Formula, Symmetry, System, Method, Remark, Result
orthorhombic NbAu2, Cmcm, "(001) facet, 12.0 Å slab", rev-vdW-DF2, doubtful: it includes the strain energy of another functional's geometry, surface energy σ 1.32 J/m²
cubic ordered CuI0.75Cl0.25, P-43m, "neutral copper vacancy, supercell of 32 atoms", PBEsol, -, calculated largest spacing between adjacent energy levels near the Fermi level 1.089 eV; calculated energy separation between the highest filled and lowest empty states 0.000 eV
orthorhombic LaTaN2O, Pmc21, -, PBEsol, -, conduction-band effective mass 0.51 m0
monoclinic In5AlAs2Sb4, Pm, "neutral antisite indium on the antimony sublattice (site 1 of 4), 24-atom simulation cell, with respect to the elemental phases", PBEsol, doubtful, ΔEf 1.37 eV
tetragonal ordered ScVGe0.5Si0.5, P4mm, "neutral scandium vacancy (9-fold site), 24-atom simulation cell, with respect to the elemental phases", PET-OMat-S (machine-learned potential), -, ΔEf 3.49 eV
Y2Cu3Zn4Al, P-4m2, "Ga substituting for Al, 1 in 4", r²SCAN, -, lattice parameter a 3.982 Å; c-axis lattice parameter 10.71 Å; average distance from the impurity site to the 8 nearest atoms 2.669 Å; relative variation of the volume per atom 0.004 %
Rb2NbO3F, -, "(100) film, about 10 Å thick, with Cs for the outermost Rb", HSE06, -, calculated lowest direct bandgap 2.484 eV
tetragonal MnCoS2, P-4m2, -, rev-vdW-DF2, -, density of states N(E) averaged over approximately EF ± 0.2 eV 0.695 states/eV per atom; average Fermi velocity 2.132 10⁵ m/s
MgPb2S3, P-3m1, "P substituting for S (next to 3 Mg and 3 Pb), 1 in 12", r²SCAN, -, lattice parameter a 4.010 Å; c-axis lattice parameter 10.13 Å; average distance from the impurity site to the 6 nearest atoms 2.796 Å; relative variation of the volume per atom -0.299 %
orthorhombic LaZnSi, Cmcm, -, r²SCAN, -, K0 81 GPa
rhombohedral In5N3As2, R-3m, -, PBEsol, -, density of states N(E) averaged over approximately EF ± 0.2 eV 0.257 states/eV per atom; isotropic shear modulus μ (Hill approximation) 37.56 GPa; Hill-averaged Young's modulus 101.1 GPa; elastic constant C11 157.0 GPa; elastic constant C12 96.62 GPa; elastic constant C13 83.48 GPa
La2NiPdZn, Cm, -, MACE-MPA-0 (machine-learned potential), -, Debye temperature from elastic constants 184.8 K